{"compound": "amorphous InGaZnO4 cooled from the melt at 270 K/ps", "system": "O atom (bonded to 1 In, 2 Ga and 1 Zn; 2.77 Å from the defect) at an O vacancy holding one H (charge -1; as H on metal; the missing O was bonded to 1 In, 1 Ga and 2 Zn; nearest metals Zn at 1.7 Å, Zn at 1.8 Å, Ga at 1.8 Å, In at 2.6 Å and Zn at 3.3 Å)", "method": "LAK on r2SCAN geometries", "remark": "such values missed their lab check; a learned potential made the glass; it may ionize in a larger cell; metals trap two of the electrons, and in HSE06 such forms are almost never as stable as charge +1", "quadrupole coupling C_Q of ¹⁷O [MHz]": -3.04}